crystal & space group & case & method & remark & result \\
\hline
InAlO3 & R3c & neutral In-on-Al antisite, 40-atom cell & HSE06@PBE & - & calculated largest energy gap near the Fermi level 4.053 eV; calculated HOMO-LUMO gap 4.053 eV \\
(11$\bar{2}$0) ordered Ga$_{0.5}$Al$_{0.5}$P$_{0.5}$Sb$_{0.5}$ surface & R3m & 4.1 Å thin film & HSE06@PBE & - & valence band maximum below the vacuum level 5.73 eV \\
bulk Janus 3R-MoSSe & - & nanosheet, N = 2 layers & PBE+D3(BJ) & - & energy of cleavage 0.61 J/m^2 \\
SrGa$_2$Al$_2$ & Imm2 & - & DFT (PBEsol) & - & a-axis length 4.369 angstrom; b lattice parameter 4.457 angstrom; c-axis lattice parameter 10.93 angstrom \\
Si$_9$C$_8$N & Cm & middle pair & DFT-LDA & doubtful & defect pairing energy (negative when pairing is favourable) 0.020 eV \\
WSSe & Pm & point defect V$_{\mathrm{W}}^{×}$ (site 2 of 4), 24-atom supercell, elemental reference states & r2SCAN meta-GGA & doubtful: it includes the strain energy of another functional's geometry & defect formation energy 5.45 eV \\
RuNiAl$_2$ & P4/mmm & point defect Al$_{\mathrm{Ru}}^{×}$, 32 atoms/cell & DFT (PBE) & - & average outward displacement of the defect's nearest neighbors 0.033 angstrom; max. displacement of host atoms 0.109 angstrom \\
ordered Ga$_{0.5}$Al$_{0.5}$N & Cm & - & DFT (PBE) & - & cell volume per atom 11.2 Å3/atom \\
TiVO4 & Cmmm & - & r2SCAN meta-GGA & - & mean density of states in a window of roughly ±0.4 eV centred on E$_F$ 0.378 states/eV per atom; spin polarization near the Fermi level 99.51 %; highest spin moment of any atom 1.014 μB \\
Sr$_3$Mg$_3$N$_4$ & P2/m & - & DFT (PBE) & doubtful & mean density of states in a window of roughly ±0.4 eV centred on E$_F$ 0.056 states/eV per atom \\
(100) Cd$_2$ZnSSe$_2$ surface & I$\bar{4}$m2 & 8.4 Å thin film & r2SCAN meta-GGA & - & nearest-neighbor distance averaged over all atoms 2.460 angstrom; extent of the slab's atomic coordinates along the surface normal 6.665 angstrom; smallest interatomic separation 2.403 angstrom \\
ordered Al$_{0.75}$Ga$_{0.25}$P$_{0.875}$Sb$_{0.125}$ & Cm & - & PBE+D3(BJ) & - & E$_f$ -0.45 eV/atom \\